F-terminated Si(100)-(2×1) (one F per dimer atom), C atom (in C9H17N2Zr; bonded to 3 H and N; one of 4 alike) of reacted ZrCp(NMe2)3 (split into C9H17FN2Zr (with F from the slab, on F) and C2H6N (on Si)), adsorbed at a surface density of 0.85 × 10¹⁴ per cm²
functional: PBEsol ΔSCF on r²SCAN+rVV10 geometries
remark: its lab check passed, but had no case like this; other products may be lower
C 1s BE (vs. E_vac of the adsorbate-free surface, one-point calibration to experiment): 291.17 eV

bare AlN(10-10), C atom (in C2H5; bonded to 3 H and C) of reacted GaEt3 (split into C4H10Ga (on Al and N) and C2H5 (on Al)), coverage 1.08 per nm²
functional: HSE06 ΔSCF on r²SCAN+rVV10 geometries
remark: its lab check passed, but had no case like this; other products may be lower
C 1s BE (vs. E_vac of the adsorbate-free surface, one-point calibration to experiment): 289.29 eV

bare Mo(110), C atom (bonded to H and 2 C, and to 3 Mo of the surface) of intact adsorbed RuCp2, coverage 0.89 per nm²
functional: PBEsol ΔSCF on r²SCAN+rVV10 geometries
remark: its lab check passed, but had no case like this; partly dissociated, with a bond stretched by over 18%
C 1s core-level binding energy (CLBE, Fermi-level reference, aligned to one measured peak): 284.56 eV

Ru(0001)-(2×2) with 0.25 ML of O in hcp sites, C atom (bonded to 2 H, C and Zn; C-C 1.53 Å, C-Zn 1.97 Å) of intact adsorbed ZnEt2, adsorbed at a surface density of 0.57 × 10¹⁴ per cm²
functional: r²SCAN ΔSCF on r²SCAN+rVV10 geometries
remark: its lab check passed, but had no case like this; at best metastable, as a reacted form is lower
C 1s core-level binding energy (CLBE, Fermi-level reference, aligned to one measured peak): 283.03 eV

amorphous Al2O3 with a surface fluorine density of 7.2 nm⁻², C atom (bonded to O and W; one of 6 alike) of intact adsorbed W(CO)6, adsorbed at a surface density of 0.90 × 10¹⁴ per cm²
functional: r²SCAN ΔSCF on r²SCAN+rVV10 geometries
remark: its lab check passed, but had no case like this; one small patch, and a learned potential made the glass; the surface is metastable, as it has a lower form
C 1s BE (vs. E_vac of the adsorbate-free surface, one-point calibration to experiment): 293.77 eV

α-cristobalite SiO2(101) with 4.9 Q³ silanols/nm², C atom (in C5H7NiO2; bonded to H and 2 C) of the adsorbed product of the step O-H* + Ni(acac)2 → O-Ni(acac)* + Hacac, adsorbed at a surface density of 0.61 × 10¹⁴ per cm²
functional: HSE06 ΔSCF on r²SCAN+rVV10 geometries
remark: its lab check passed, but had no case like this; the product may have lower forms
C 1s BE (vs. E_vac of the adsorbate-free surface, one-point calibration to experiment): 290.03 eV

amorphous Ta2O5 with 4.7 OH per nm², C atom (in C8H24N4Ta; bonded to 3 H and N; one of 8 alike) of the adsorbed product of the step O-H* + Ta(NMe2)5 → O-Ta(NMe2)4* + HNMe2, coverage 0.79 per nm²
functional: r²SCAN ΔSCF on r²SCAN+rVV10 geometries
remark: its lab check passed, but had no case like this; one small patch, and a learned potential made the glass; the surface is metastable, as it has a lower form; the product may have lower forms
C 1s BE (vs. E_vac of the adsorbate-free surface, one-point calibration to experiment): 289.73 eV

bare W(110), C atom (in CO; bonded to O, and to 4 W of the surface) of the adsorbed product of the step W(CO)5* → W(CO)4* + CO* (earlier: W(CO)6 dissociates at its bond to CO), coverage 0.88 per nm²
functional: PBEsol ΔSCF on r²SCAN+rVV10 geometries
remark: its lab check passed, but had no case like this; the product may have lower forms
C 1s core-level binding energy (CLBE, Fermi-level reference, aligned to one measured peak): 284.91 eV

hydroxylated (-111) surface of monoclinic ZrO2 with 4.5 bridging OH groups per nm², C atom (bonded to 2 H, N and C) of intact adsorbed (3-aminopropyl)triethoxysilane, adsorbed at a surface density of 0.75 × 10¹⁴ per cm²
functional: HSE06 ΔSCF on r²SCAN+rVV10 geometries
remark: its lab check passed, but had no case like this; a bond of the surface opens
C 1s BE (vs. E_vac of the adsorbate-free surface, one-point calibration to experiment): 290.63 eV

bare β-Si3N4 (0001) surface, C atom (bonded to 3 H and C; 3.5 Å above the adsorbate-free surface's top heavy atom; one of 3 alike) of intact adsorbed Si(OEt)4, adsorbed at a surface density of 0.67 × 10¹⁴ per cm²
functional: HSE06 ΔSCF on r²SCAN+rVV10 geometries
remark: its lab check passed, but had no case like this; the surface is metastable, as it has a lower form; partly dissociated, with a bond stretched by over 18%
C 1s BE (vs. E_vac of the adsorbate-free surface, one-point calibration to experiment): 290.81 eV

fluorinated monoclinic HfO2(001) surface with 7.6 bridging F atoms per nm², C atom (bonded to 3 H and Si; one of 2 alike) of intact adsorbed SiMe2(NMe2)2, adsorbed at a surface density of 0.95 × 10¹⁴ per cm²
functional: PBEsol ΔSCF on r²SCAN+rVV10 geometries
remark: its lab check passed, but had no case like this; one of several forms of this termination; the surface is metastable, as it has a lower form
C 1s BE (vs. E_vac of the adsorbate-free surface, one-point calibration to experiment): 289.96 eV

(111)-oriented TiN with one NH on every N site of the next growth layer, C atom (in C9H21O3Ti; bonded to 3 H and C; one of 6 alike) of the adsorbed product of the step N-H* + Ti(OiPr)4 → N-Ti(OiPr)3* + iPrOH, adsorbed at a surface density of 1.08 × 10¹⁴ per cm²
functional: r²SCAN ΔSCF on r²SCAN+rVV10 geometries
remark: its lab check passed, but had no case like this; an idealized termination; the product may have lower forms; the hole is probably overscreened in this small cell
C 1s core-level binding energy (CLBE, Fermi-level reference, aligned to one measured peak): 286.30 eV